rhombohedral Zn3Ga2O6 (space group #160) was studied in GGA-PBE, where its Debye temperature from elastic wave velocities equals 426.2 K.
B2 MgSc (space group #221) was studied in GGA-PBE, where its Debye temperature from elastic wave velocities equals 400.5 K.
Within GGA-PBEsol, tetragonal RuCuNb2 (space group #123) is found to have a Debye temperature from elastic wave velocities of 321.5 K.
tetragonal NaLiH2 (space group #123) was studied in GGA-PBEsol, where its Debye temperature from elastic wave velocities equals 705.7 K.
Within GGA-PBE, CuAu-ordered InGaP2 (space group P-4m2) is found to have a Debye temperature from elastic wave velocities of 346.3 K.
orthorhombic Ag2Se (space group #63) (starting from the orthorhombic Pnma phase) was studied in DFT-LDA, where its Debye temperature from elastic wave velocities equals 149.1 K. In experiments on Ag2Se (P212121), the Debye temperature is 141 K (298 K).
Within SevenNet-l3i5 (machine-learned potential), SnSi5 (space group Cmc21) is found to have a Debye temperature from elastic wave velocities of 347.0 K.
tetragonal ZrZn2Al (space group #123) was studied in GGA-PBE, where its Debye temperature from elastic wave velocities equals 426.1 K.
CdCuO2 (space group P-4m2) was studied in DFT-LDA, where its Debye temperature from elastic wave velocities equals 323.9 K.
orthorhombic ZrNb3O8 (space group #65) was studied in DFT-LDA, where its Debye temperature from elastic wave velocities equals 524.5 K.
Within GGA-PBEsol, NaCuO (space group P4/mmm) is found to have a Debye temperature from elastic wave velocities of 418.1 K.
monoclinic Mg2CdZnS4 (space group #12) was studied in GGA-PBEsol, where its Debye temperature from elastic wave velocities equals 414.7 K.
cubic MgTe (space group #225) was studied in BLYP+D3(BJ), where its Debye temperature from elastic wave velocities equals 321.7 K.
cubic HfC (space group #225) (constrained to the NbC lattice) was studied in DFT-LDA, where its Debye temperature from elastic wave velocities equals 618.3 K. As measured, unstrained HfC (Fm-3m) has a Debye temperature of 553 K (from elastic constants, per gram-atom basis, average or preferred value).
tetragonal NbTiN2 (space group #123) (constrained to the HfTiN2 lattice) was studied in GGA-PBEsol, where its Debye temperature from elastic wave velocities equals 715.8 K.
Within GGA-PBE, trigonal YGa2N3 (space group #164) is found to have a Debye temperature from elastic wave velocities of 494.3 K.